EuGe2KO6 (space group C2/c, No. 15), 151Eu Mössbauer spectrum / DFT-r2SCAN / mean IS (vs. EuF3): 1.7 mm/s
Eu4LiO12Ti3 (space group P-1, No. 2), 151Eu Mössbauer spectrum / DFT-r2SCAN / mean IS (vs. EuF3): -2.1 mm/s
Bi4Eu3S9 (space group Pnma, No. 62), 151Eu Mössbauer spectrum / r²SCAN+rVV10 / mean IS (vs. EuF3): -11.7 mm/s
Eu2Ge2Se5 (space group P21/c), 151Eu Mössbauer spectrum / r²SCAN+rVV10 / mean IS (vs. EuF3): -12.7 mm/s
EuLiPS4 (space group I41/acd, No. 142), 151Eu Mössbauer spectrum / DFT-r2SCAN / mean IS (vs. EuF3): -13.8 mm/s
Eu3NaO16S4 (space group Pm, No. 6), 151Eu Mössbauer spectrum / DFT-r2SCAN / mean IS (vs. EuF3): -10.5 mm/s
Eu2AlSbO7 (space group Imma), 151Eu Mössbauer spectrum / DFT-r2SCAN / mean IS (vs. EuF3): 0.8 mm/s
CsEu2I5 (space group P21/c), 151Eu Mössbauer spectrum / r²SCAN+rVV10 / mean IS (vs. EuF3): -14.3 mm/s